{"compound": "CuLi3Mo8O32Pr4", "space_group": "C2", "method": "r2SCANh", "energy of formation [eV/atom]": -2.5}
{"compound": "MnO5Tc", "space_group": "I-4", "method": "r²SCAN", "remark": "the magnetic order is undecided", "net moment [μB/atom]": 0.6}